Simulation summary

According to r2SCAN+rVV10 with HSE06 band edges, the Sb(0001)/1L ZrNCl junction (remark: this method failed a lab check: a barrier's change between two contacts, against spectra) has an n-type Schottky barrier height of 0.227 eV and a p-type Schottky barrier height of 2.65 eV.
According to r2SCAN+rVV10 with HSE06 band edges, a NbP(001)/AgGaSe2(110) stack (remark: this method failed a lab check: a barrier's change between two metals on one substrate) has an n-type Schottky barrier height of 0.490 eV and a p-type Schottky barrier height of 0.899 eV.
At the r2SCAN+rVV10 with HSE06 band edges level, a Zr(0001)/ScAl3C3(10-10) stack (remark: this method failed a lab check: a barrier's change between two metals on one substrate) shows an n-type Schottky barrier height of 0.127 eV and a p-type Schottky barrier height of 0.602 eV.
According to r2SCAN with HSE06 band edges, Pd2Ge in contact with Si(111) has an n-type Schottky barrier height of 0.552 eV and a p-type Schottky barrier height of 0.567 eV.